Crystal & Space group & Functional & Absorption of a small sphere in water (400 to 700 nm) [μm²/μm³] & Absorption of a small sphere in water (700 to 1350 nm) [μm²/μm³] \\
\hline
Fe3Co & I4/mmm & r2SCAN meta-GGA & 15 & 5.6 \\
YAg$_4$In & F$\bar{4}$3m, cubic & r2SCAN meta-GGA & 12 & 1.8 \\
La2Au3Al4Sn & P-4m2 & r2SCAN meta-GGA & 15 & 6.3 \\
Sr$_4$Cu$_3$Zn & Pmm2, orthorhombic & r2SCAN meta-GGA & 40 & 6.5 \\
Ca6Al2NF & Fm-3m & r2SCAN meta-GGA & 13 & 15 \\
Ba$_3$InGaSi$_2$ & Imm2, orthorhombic & r2SCAN meta-GGA & 12 & 4.8 \\
Mg$_4$Ir$_7$As$_6$ & Im$\bar{3}$m, cubic & r2SCAN meta-GGA & 12 & 5.5 \\
La$_3$Ir$_3$Ga & Cmcm, orthorhombic & r2SCAN meta-GGA & 14 & 5.2 \\
Ba2SrSb2 & P4/mbm & r²SCAN+rVV10 & 9.9 & 3.4 \\
Sr$_2$PdSi$_3$ & Fmmm, orthorhombic & r2SCAN meta-GGA & 15 & 8.3 \\
Sc3Ge2 & P4/mbm & r2SCAN meta-GGA & 16 & 6.1 \\
MnFeNi$_6$ & P4/mmm, tetragonal & r2SCAN meta-GGA & 11 & 4.3 \\